| Crystal | Symmetry | System | Functional | Remark | Magnetic moment [Bohr magnetons per atom] |
|---|---|---|---|---|---|
| Cd1 Mn1 Te2 | Pmmm, No. 47 | sheared by +1.2% between the [010] and [100] axes | GGA-PBEsol | - | 0.00 |
| Fe6 Ge6 Nb1 | P6/mmm, No. 191 | - | vdW-DF-cx | - | 0.61 |
| Fe2 Ir1 Ni1 | P2/m, No. 10 | - | GGA-PBE | not the ground state | 1.35 |
| Mn2 Se1 Te1 | P-6m2, No. 187 | - | GGA-PBEsol | not the ground state | 1.92 |
| tapiolite-(Mn) (manganese(II) tantalate) | - | with the lattice vectors of MgTa₂O₆ | GGA-PBEsol | - | 0.56 |
| Mg2 Mn1 O4 Zn1 | P4mm, No. 99 | - | GGA-PBEsol | not the ground state | 0.59 |
| Fe3 Pt3 Sc1 Ta1 | P-4m2, No. 115 | - | rSCAN | - | 0.73 |
| DyFeCo4 | P-6m2 | -0.5% biaxial strain in the (0001) plane | GGA-PBEsol | - | 2.11 |